Calculated properties

At the DFT-HSE06 level, the (100) surface of Cd5OS4 [I-4m2] (6.1 Å film) (remark: doubtful: the cells may differ in a second way, such as a distortion that only some of them made, so their differences needn't come from the stated change) shows a conduction band minimum below the vacuum level of 4.1 eV.
According to DFT-PBEsol, the (100) surface of ZrTi2SiO8 [Cmmm] (9.5 Å film) has a conduction band minimum below the vacuum level of 5.4 eV.
At the DFT-r2SCAN level, the (100) surface of Cd5SSe4 [I-4] (9.5 Å film) shows a conduction band minimum below the vacuum level of 4.6 eV.
According to DFT-r2SCAN, an ultrathin sheet of CaS$_2$O$_6$ [R3] (2 layers thick) has a conduction band minimum below the vacuum level of 2.1 eV.
According to r2SCAN+D3(BJ), P substituting for S (site 3 of 5) in a sheet of Mo3S5Te (1 in 15) (remark: doubtful) has a conduction band minimum below the vacuum level of 5.1 eV.
At the HISS level, the (11$\bar{2}$0) surface plane of CsLaSTe [R3m] (film thickness 8.9 Å) shows a conduction band minimum below the vacuum level of 1.8 eV.
According to r2SCAN+D3(BJ), a sheet of YHBrI [P63mc] (3 layers) (remark: doubtful) has a conduction band minimum below the vacuum level of 2.6 eV.
At the HISS+SOC level, an ultrathin sheet of WReS$_4$ shows a conduction band minimum below the vacuum level of 5.6 eV.
According to DFT-PBEsol, the (100) surface plane of In$_4$GaP$_2$As$_3$ [C2] (film thickness 18.7 Å) has a conduction band minimum below the vacuum level of 3.8 eV.
According to DFT (LDA), an ultrathin sheet of BiSb$_3$Se$_4$Te$_2$ [Cm] (3 layers thick) (remark: doubtful) has a conduction band minimum below the vacuum level of 5.0 eV.
According to DFT-PBEsol, a film, in (100) orientation, of CaAl$_2$Te$_4$ (around 12 Å in thickness, indices relative to the ordered structure's axes, outermost Te exchanged for Se) has a conduction band minimum below the vacuum level of 3.8 eV.
At the r2SCAN+D3(BJ) level, the (10-10) surface of 2H-CuAlO2 [P63/mmc] (9.9 Å film) shows a conduction band minimum below the vacuum level of 3.1 eV.
According to sX-LDA, the (110) surface plane of Al$_2$SbBi [I$\bar{4}$2d] (film thickness 17.7 Å) has a conduction band minimum below the vacuum level of 4.1 eV.
According to DFT-HSE06, the (010) surface plane of Pb$_5$SSe$_3$Te [Cm] (film thickness 6.5 Å) has a conduction band minimum below the vacuum level of 3.8 eV.
According to r2SCAN+D3(BJ), an ultrathin sheet of In$_2$Ga$_2$S$_3$Se [Cm] (2 layers thick) (remark: doubtful) has a conduction band minimum below the vacuum level of 4.3 eV.
According to DFT-PBEsol, the (010) surface of SnTaNbO6 [Cm] (7.7 Å film) has a conduction band minimum below the vacuum level of 3.8 eV.